DFT results

scalar-relativistic r2SCAN gives an isolated pair of neutral Si and K atoms (lowest electronic state found, the interaction energy over the bare nuclei's repulsion) (remark: not checked against measurements) a ratio of the interatomic potential to the unscreened nuclear Coulomb repulsion at 1.6 Å of 0.00324, a ratio of the interatomic potential to the unscreened nuclear Coulomb repulsion at 1.8 Å of 0.00182, a ratio of the interatomic potential to the unscreened nuclear Coulomb repulsion at 2 Å of 0.000976, a ratio of the interatomic potential to the unscreened nuclear Coulomb repulsion at 2.2 Å of 0.000161, a ratio of the interatomic potential to the unscreened nuclear Coulomb repulsion at 2.4 Å of -0.000497 and a ratio of the interatomic potential to the unscreened nuclear Coulomb repulsion at 2.6 Å of -0.000946.

DFT (LDA) predicts that monoclinic (P21/c) ZrO2 with Ta on 12.5% of the cation sites and N on 6.25% of the anion sites (stress-free, one quasi-random Zr28Ta4O60N4 cell) has an εr^S (static, mean) of 20.7, a smallest principal component of the clamped static dielectric tensor of 16.7, a middle principal static relative permittivity at fixed strain of 22.4 and a maximum principal value of the clamped static dielectric tensor (constant strain) of 22.9.